Q: What does r2SCAN (VASP, relaxed, k points: 4) give for Ga_Si at film site 11 (coordinated by 7 Ti and 2 Si) of the a-Ti0.50(Si,Ge)0.50/Si0.5Ge0.5 contact (sample 7)?
A: The impurity segregation energy from the bulk is -0.12 eV, the ΔΦBn is 0.035 eV and the volume change on adding the dopant is 2.20 Å3.

Q: What does HSE06 + SOC give for Sb for Si in the film (site 1, with 1 Ti and 3 Si as neighbours) at a contact of amorphous Ti0.50Si0.50 on Si, sample 10?
A: The impurity segregation energy from the bulk is -0.73 eV and the ΔΦBn is -0.140 eV.

Task: estimate the r2SCAN (our DFT code, on VASP's structure, k points: 4) result for As_Si at the a-Ti0.50Si0.50/Si contact (sample 11, plane 1, site 3, neighbours: 6 Ti, 2 Si).
Answer: impurity segregation energy from the bulk -0.86 eV and ΔΦBn -0.032 eV

Task: estimate the HSE06 + SOC result for P_Si in the film at the a-Ti0.50Si0.50/Si interface (sample 1, site 9, neighbors: 6 Ti, 3 Si).
Answer: impurity segregation energy from the bulk -1.20 eV and ΔΦBn 0.031 eV

Q: What does r2SCAN (our DFT code, on VASP's structure, k points: 4) give for B_Si at the a-Ti0.33Si0.67/Si contact (sample 3, plane 1, site 2, neighbours: 1 Ti, 4 Si)?
A: The impurity segregation energy from the bulk is -0.55 eV and the ΔΦBn is 0.01 eV.

Q: What does HSE06 + SOC give for P substituting for Ge in plane 4 (site 3, 1 Ge and 3 Si neighbors) at the a-Ti0.50(Si,Ge)0.50/Si0.5Ge0.5 interface, sample 6?
A: The impurity segregation energy from the bulk is -0.72 eV and the ΔΦBn is -0.640 eV.

Q: What does r2SCAN (VASP, relaxed, force limit: 0.01) give for B for Ge in the film (site 5, with 2 Ti, 2 Ge and 2 Si as neighbours) at a contact of amorphous Ti0.50(Si,Ge)0.50 on Si0.5Ge0.5, wide sample 9?
A: The impurity segregation energy from the bulk is 0.08 eV, the ΔΦBn is 0.012 eV and the volume change on adding the dopant is -11.8 Å3.

Task: estimate the r2SCAN (VASP, unrelaxed) result for the Se-doped a-Ti0.50(Si,Ge)0.50/Si0.5Ge0.5 contact (wide-cell sample 3, dopant on Ge site 8 in plane 5, with 1 Ge and 3 Si neighbors).
Answer: impurity segregation energy from the bulk -0.68 eV and ΔΦBn -0.609 eV

Q: What does r2SCAN (VASP, relaxed) give for S_Si in the film at the a-Ti0.50Si0.50/Si interface (wide sample 9, site 8, coordination: 5 Ti, 3 Si)?
A: The impurity segregation energy from the bulk is -2.14 eV, the ΔΦBn is 0.01 eV and the volume change on adding the dopant is 8.22 Å3.

Task: estimate the r2SCAN (VASP, relaxed) result for As for Ge in plane 2 (site 3, with 1 Ge and 3 Si as neighbours) at a contact of amorphous Ti0.33(Si,Ge)0.67 on Si0.5Ge0.5, sample 3.
Answer: impurity segregation energy from the bulk -0.67 eV, ΔΦBn -0.579 eV and volume change on adding the dopant -1.82 Å3

Task: estimate the HSE06 + SOC result for Se_Si at the a-Ti0.50Si0.50/Si contact (plane 3, site 5, 4 Si neighbours, wide sample 7).
Answer: impurity segregation energy from the bulk -1.40 eV and ΔΦBn -0.246 eV

Task: estimate the r2SCAN (VASP, relaxed, k points: 4) result for S_Si at the a-Co0.50Si0.50/Si contact (sample 2, plane 2, site 4, neighbours: 1 Co, 4 Si).
Answer: impurity segregation energy from the bulk -1.69 eV, ΔΦBn -0.520 eV and volume change on adding the dopant 4.90 Å3

Task: estimate the HSE06 + SOC result for Al_Si at the a-Ti0.50Si0.50/Si contact (sample 7, plane 2, site 2, neighbours: 1 Ti, 4 Si).
Answer: impurity segregation energy from the bulk -1.06 eV and ΔΦBn 0.241 eV

Q: What does r2SCAN (VASP, relaxed) give for sample 3 of the Si0.5Ge0.5/amorphous Ti0.62(Si,Ge)0.38 junction with Si replaced by Sb at site 1 of plane 1 (neighbour shell of 3 Ti, 2 Ge and 1 Si)?
A: The impurity segregation energy from the bulk is -1.38 eV, the ΔΦBn is 0.033 eV and the volume change on adding the dopant is 6.94 Å3.

Q: What does HSE06 + SOC give for substitutional Se on Si site 2 of plane 2, with 4 Si nearest neighbors, in sample 4 of an amorphous Pt0.50Si0.50 contact to Si?
A: The impurity segregation energy from the bulk is -1.60 eV and the ΔΦBn is -0.787 eV.